{"compound": "BaSr₂AsPO₈", "space_group": "R3m", "method": "r2SCAN", "density [g/cm³]": 5.006, "mean distance to the nearest neighbour [Å]": 1.843, "lattice constant a [Å]": 5.552, "lattice constant c [Å]": 20.37, "mean distance from the Ba site to its 6 nearest neighbours [Å]": 2.699}
{"compound": "tin oxide Sn₃O", "space_group": "R32", "method": "PBEsol", "density [g/cm³]": 7.028, "mean distance to the nearest neighbour [Å]": 2.319, "lattice constant a [Å]": 6.230, "lattice constant c [Å]": 31.39, "mean distance from the Sn site to its 2 nearest neighbours [Å]": 2.594}
{"compound": "HfTiCN", "space_group": "R3m", "method": "r2SCAN", "density [g/cm³]": 9.561, "mean distance to the nearest neighbour [Å]": 2.202, "lattice constant a [Å]": 3.144, "lattice constant c [Å]": 15.36, "mean distance from the Hf site to its 6 nearest neighbours [Å]": 2.249}
{"compound": "Pb₄Sn₃SeTe₆", "space_group": "C2/m", "method": "r2SCAN", "density [g/cm³]": 7.279, "mean distance to the nearest neighbour [Å]": 3.143, "lattice constant a [Å]": 14.35, "lattice constant b [Å]": 6.434, "lattice constant c [Å]": 10.13, "β of the conventional cell [°]": 98.23}
{"compound": "Pd-Au compound Pd₃Au", "space_group": "Cmmm", "method": "r2SCAN", "density [g/cm³]": 13.71, "mean distance to the nearest neighbour [Å]": 2.800, "lattice constant a [Å]": 5.603, "lattice constant b [Å]": 7.968, "lattice constant c [Å]": 2.800, "mean distance from the Pd site to its 12 nearest neighbours [Å]": 2.806}
{"compound": "cobalt nickel aluminum silicide CoNiAlSi₂", "space_group": "Cm", "method": "r2SCAN", "density [g/cm³]": 5.441, "mean distance to the nearest neighbour [Å]": 2.264}
{"compound": "V-Au-Ag compound VAu₅Ag₂", "space_group": "I4/mmm", "method": "PBEsol", "density [g/cm³]": 15.69, "mean distance to the nearest neighbour [Å]": 2.831, "lattice constant a [Å]": 4.073, "lattice constant c [Å]": 15.96, "mean distance from the V site to its 12 nearest neighbours [Å]": 2.840}
{"compound": "Ti-Rh compound TiRh₇", "space_group": "Fm-3m", "system": "-2% biaxial strain in the (110) plane", "method": "r2SCAN", "density [g/cm³]": 11.87, "mean distance to the nearest neighbour [Å]": 2.639, "shortest distance from Ti to its first shell of neighbours [Å]": 2.639, "longest distance from Ti to its first shell of neighbours [Å]": 2.729, "strain normal to the (110) plane [%]": 1.325}
{"compound": "titanium telluride Ti₃Te", "space_group": "Pm-3n", "system": "-1% uniaxial strain along [001]", "method": "r2SCAN", "density [g/cm³]": 6.509, "mean distance to the nearest neighbour [Å]": 2.652, "shortest distance from Te to its first shell of neighbours [Å]": 2.878, "longest distance from Te to its first shell of neighbours [Å]": 2.901, "mean transverse strain [%]": 0.273}
{"compound": "HfTiPd4", "space_group": "Pmma", "method": "PBEsol", "density [g/cm³]": 11.53, "mean distance to the nearest neighbour [Å]": 2.708, "lattice constant a [Å]": 7.002, "lattice constant b [Å]": 8.575, "lattice constant c [Å]": 6.255}
{"compound": "vanadium chromium gallium carbide VCrGaC", "space_group": "P3m1", "system": "P3m1 order with 17% unlike pairs", "method": "r2SCAN", "density [g/cm³]": 6.747, "mean distance to the nearest neighbour [Å]": 2.146, "lattice constant a [Å]": 2.892, "lattice constant c [Å]": 25.09}
{"compound": "B2 iron monosilicide", "system": "-1% uniaxial strain along [001]", "method": "r2SCAN", "density [g/cm³]": 6.915, "mean distance to the nearest neighbour [Å]": 2.357, "shortest distance from Si to its first shell of neighbours [Å]": 2.357, "longest distance from Si to its first shell of neighbours [Å]": 2.357, "mean transverse strain [%]": 0.222, "experiment": "unstrained FeSi (P213): density = 6.16 g/cm³ (X-ray)"}
{"compound": "nitrosyl fluoride (NOF)", "space_group": "P2₁2₁2₁", "method": "rVV10", "density [g/cm³]": 2.007, "mean distance to the nearest neighbour [Å]": 1.357, "experiment": "NOF (solid): density = 1.719 g/cm³ (solid, below melting point)"}
{"compound": "Zr2SiC", "space_group": "P63/mmc", "method": "r2SCAN", "density [g/cm³]": 5.695, "mean distance to the nearest neighbour [Å]": 2.446, "lattice constant a [Å]": 3.325, "lattice constant c [Å]": 13.56, "mean distance from the Zr site to its 3 nearest neighbours [Å]": 2.313}
{"compound": "Al6AsSb5", "space_group": "Pmm2", "method": "r2SCAN", "density [g/cm³]": 4.127, "mean distance to the nearest neighbour [Å]": 2.606, "lattice constant a [Å]": 4.315, "lattice constant b [Å]": 12.96, "lattice constant c [Å]": 6.084, "mean distance from the Al site to its 4 nearest neighbours [Å]": 2.642}
{"compound": "La₂AgO₃H", "space_group": "Immm", "method": "r2SCAN", "density [g/cm³]": 7.087, "mean distance to the nearest neighbour [Å]": 2.081, "lattice constant a [Å]": 3.615, "lattice constant b [Å]": 4.228, "lattice constant c [Å]": 13.33, "mean distance from the Ag site to its 4 nearest neighbours [Å]": 1.961}